Calculated properties

At the PBEsol level, Rh substituting for Ni in MoNiAl10 in R-3 (1 in 4) shows a DOS near EF (about ±0.4 eV) of 0.486 states/eV per atom.
According to HSE06, Ni_Au in β-Ti3Au (dopant: Ni, 25%) has a DOS near EF (about ±0.4 eV) of 0.713 states/eV per atom.
According to HSE06, Sr2ScAgTe4 in P2/m has an average volume per atom of 31.7 Å3/atom.
According to HSE06, a 2D form of HfSnS4 has a lattice parameter a of 6.324 Å, a cell parameter along the b axis of 7.369 Å and an out-of-plane distance between the outermost atoms of 2.907 Å.
According to SevenNet-l3i5 (machine-learned potential), LaCu2F6 in C2/m has a minimum optical phonon frequency ω_min at the Γ point (imaginary modes negative) of 49.17 cm⁻¹.
According to CAM-B3LYP, Mo substituting for Nb in KNaLaNbO5 in P4/nmm (1 in 4) (remark: doubtful: differences from other cells or methods may come from unequal k-meshes, smearings or other settings) has a largest local magnetic moment (spin contribution) of 0.528 μB.
At the PBEsol level, K5AuCl4(110) surface in C2/m (12.6 Å slab) shows an IP of 5.18 eV.
At the HSE06 level, thortveitite-type Cd2V2O7 shows an electron effective mass m* of 1.38 m_e.
At the r2SCAN level, LaYAg2O2 in Imma shows a formation energy per atom of -2.19 eV per atom.
At the BLYP level, v_Bi× in YCd2BiO6 in R3 (calculated in a cell of 40 atoms) shows a total spin magnetic moment of the cell of 5.002 μB and a largest local magnetic moment (spin contribution) of 0.613 μB.
According to N12, La2Cu2Ga(101) surface in P4/mbm (5.2 Å slab) has a surface energy γ of 1.02 J/m2.
According to PBEsol+DMFT, Fe2Co2Al7(010) surface in C2/m (11.1 Å slab) has a maximum long-time d-shell magnetic moment in the paramagnetic phase of 0.773 μB, a largest instantaneous d-shell magnetic moment of 1.853 μB and a quasi-particle mass in units of the bare band mass of 1.832.
At the PET-OMat-S (machine-learned potential) level, SrIr4In6 in I-42m (remark: without LO-TO splitting) shows a highest-frequency Γ mode without LO–TO splitting of 200 cm⁻¹.
According to HSE12+SOC, a (100)-oriented surface of barite (BaSO4) (13.3 Å slab) has a CBM depth below vacuum of 0.49 eV.
At the HISS level, HfPd8Al2(001) surface in Immm (12.2 Å slab) (remark: doubtful) shows a work function φ of 4.68 eV.
At the BEEF-vdW level, TaWN2(010) surface in Cmc21 (8.7 Å slab) shows a DOS near EF (about ±0.2 eV) of 0.347 states/eV per atom.